| crystal | symmetry | system | functional | remark | result |
|---|---|---|---|---|---|
| tetragonal ordered LaIn0.5Ga0.5 (110) | P4/mmm | 8.0 Å thick film | DFT-HSE06 | - | calculated electronic band gap 0.00 eV |
| tetragonal Ca2Zn4InGa3 | P-4m2 | neutral zinc vacancy defect (Vac_Zn) (site 1 of 3), relative to the pure elements, supercell of 30 atoms | DFT-r2SCAN | - | formation enthalpy 1.42 eV |
| orthorhombic Ag3Sn (100) | Imm2 | 9.4 Å thick film | DFT-HSE06 | doubtful: it includes the strain energy of another functional's geometry | E_surf 0.71 J/m^2 |
| AcTlSe2 | R-3m | (11-20) surface, 11.3 Å film | DFT-PBEsol | - | electron affinity χ 2.77 eV |
| hexagonal MnAl6Si2 (10-10) | P-62m | 5.9 Å thick film | optB86b-vdW | doubtful | degree of spin polarisation around E_F 1.85 % |
| tetragonal RuRhAl2 | P4/mmm | - | DFT-PBEsol | doubtful: it relaxed to a cell whose proportions differ from the given one's by over 8% | B_0 216 GPa |
| orthorhombic ordered Cd0.5Zn0.5S (110) | Pmn2_1 | 6.8 Å thick film | DFT-PBEsol | - | electron affinity χ 4.06 eV |
| copper indium sulfide | - | thin film exposing the (010) face, approximately 8 Å thick, indexed in the ordered unit cell, with Se on the outermost S sites | DFT-r2SCAN | - | ionization potential (IP) 5.30 eV |